First-principles data

With r2SCAN-D4/SMD//B3LYP-D4, we obtain for the aqueous oxidation of the Si-Si bond of Si(OH)F-Si on an edge of a ten-atom cage cut from silicon and capped with H, as on a (100) face (a cluster model of silicon) by H2O2 (3 further explicit waters, etchant at 1 mol/L, multistep oxidation) (remark: this method missed its lab check) a Gibbs energy barrier at 25 °C (largest rise from the reactants or any minimum reached first) of 35.6 kJ/mol and a log10 of the Eyring rate per bond in s⁻¹ (25 °C, 1 mol/L of etchant) of 6.6.